Calculated properties

Lu2AuO2F3 in C2/m by hybrid DFT (HSE06) => volume per atom 14.7 Å^3/atom
Cs2FeCuH6 in P-3m1 by DFT (r2SCAN) => formation energy -0.15 eV/atom